[r2SCAN shifted to the HSE06 gap] Ac2NHTe [I-4m2]: refractive index at 589 nm (across c) = 2.84, refractive index at 589 nm (along c) = 2.82
[r²SCAN] Mg2Ni3Zn [P63/mmc]: states at the Fermi level per eV per atom of its element (Ni 3d) = 0.83, states at the Fermi level per eV per atom of its element (Zn 3d) = 0.021
[r²SCAN] BiLi2PuS4 [P2/m]: field gradient Vzz (Bi) = 3.21 ×10²¹ V/m², field gradient's asymmetry (Bi) = 0.08, quadrupole coupling size (Bi) = 32.8 MHz, highest NQR line (Bi) = 5.46 MHz
[r²SCAN] InTiZr3 [Cmcm]: bulk modulus = 99 GPa